{"compound": "rhombohedral B₂PBi", "space_group": "R3m", "method": "LDA", "formation enthalpy [eV/atom]": 0.4}